We ran DFT-r2SCAN on a neutral germanium monovacancy (next to 3 Si and 1 Sn) in Sn<sub>4</sub>Si<sub>3</sub>Ge<sub>5</sub> (P3m1, trigonal) (pure-element reservoirs, 36-atom supercell) and found that its formation energy is 2.01 eV.

When a neutral Pd vacancy (next to 8 Pd and 4 Ti) in ScTiPd6 (P4/mmm) (32-atom cell, from the pure elements) is calculated with optB88-vdW (remark: doubtful: it includes the strain energy of another functional's geometry), the formation energy is 1.78 eV.

We ran r²SCAN+SOC on neutral antisite indium on the zinc sublattice in InZnCa (Pnma, orthorhombic) (pure-element reservoirs, 24-atom supercell) (remark: doubtful: it includes the strain energy of another functional's geometry) and found that its formation energy is -0.24 eV.

When neutral antisite gallium on the vanadium sublattice (site 2 of 2) in GaV<sub>3</sub>N (Cmcm, orthorhombic) (pure-element reservoirs, 30-atom supercell) is calculated with PET-OMat-S (machine-learned potential), the formation energy is 2.16 eV.

We ran DFT-PBEsol on a neutral Ge-on-Si antisite (site 6 of 9) in Sn2GeSi9 (P1) (24-atom cell, from the pure elements) and found that its formation energy is -0.01 eV.

When a neutral palladium monovacancy (site 3 of 5) in In<sub>3</sub>AuPd<sub>12</sub> (P4/mmm, tetragonal) (pure-element reservoirs, 32-atom supercell) is calculated with BEEF-vdW (remark: doubtful: it includes the strain energy of another functional's geometry), the formation energy is 0.81 eV.

We ran r²SCAN+rVV10 on a neutral carbon monovacancy (site 1 of 3) in Cr<sub>2</sub>Ti<sub>6</sub>C<sub>3</sub>N<sub>5</sub> (P1, triclinic) (pure-element reservoirs, 32-atom supercell) (remark: doubtful: it includes the strain energy of another functional's geometry) and found that its formation energy is 1.30 eV.

When a neutral sulfur monovacancy in Zr<sub>5</sub>Sb<sub>3</sub>S (P-31m, trigonal) (pure-element reservoirs, 54-atom supercell) is calculated with MACE-MPA-0 (machine-learned potential), the formation energy is 2.13 eV.